DFT results

Calculations on zinc-blende MgSe in F-43m with r2SCAN+rVV10, for one domain at 0 K yield a size of the longitudinal piezoelectric coefficient d along c of 0.0 pC/N.